Formula & Space group & Functional & Remark & Average distance from Ti to its 5 nearest neighbors [Å] & Average distance from Fe to its 5 nearest neighbors [Å] \\
\hline
Ti2Fe3S4 & Cm, no. 8 & r2SCAN meta-GGA & doubtful & 2.486 & 2.457 \\